Calculated properties

## LaCuAuGa2 (I-4m2)
DFT-PBEsol results
mean density of states in a window of roughly ±0.2 eV centred on EF: 0.591 states/eV per atom

## CuTi (Pm-3m, no. 221), on the lattice of CuHf
DFT-r2SCAN results
mean density of states in a window of roughly ±0.2 eV centred on EF: 0.653 states/eV per atom
average vF: 3.526 10⁵ m/s
spin polarization around the Fermi energy: -5.26 %
G_VRH: 31.13 GPa
polycrystalline Young's modulus (Hill): 81.09 GPa
elastic stiffness constant C11: 90.25 GPa
expt.: unstrained CuTi (amorphous): Young's modulus 98.6 GPa

## CeAu2Ga2 (I4/mmm, no. 139)
DFT (LDA) results
volume: 19.3 Å^3/atom

## Ti5Ni3 (P4/mmm), -1.2% biaxial strain in the (001) plane
DFT-r2SCAN results
volume: 14.2 Å^3/atom

## SrCoCuZn (R3m, no. 160)
PBEsol+SOC results
mean density of states in a window of roughly ±0.2 eV centred on EF: 0.969 states/eV per atom
maximum spin magnetic moment on a single atom: 0.692 Bohr magnetons
largest single-atom μ_orb (magnitude): 0.105 Bohr magnetons

## TiRh2Al5 (Cm, no. 8)
DFT-PBEsol results
volume: 14.7 Å^3/atom

## FeNi7B4 (Cmm2, no. 35)
PBEsol+DMFT results
calculated energy band gap: 0.00 eV

## Pb4SnS3Se2 (I4/mmm, no. 139), at 1 GPa
PET-OMat-S (machine-learned potential) results
volume: 27.4 Å^3/atom